| Formula | Space group | Functional | Result |
|---|---|---|---|
| NaFeTc2O6 | R3 | r2SCAN+U | V/N 10.9 Å^3/atom |
| rhombohedral GaSiS | #166 | optB86b-vdW | total magnetic moment per atom 0.00 μB/atom |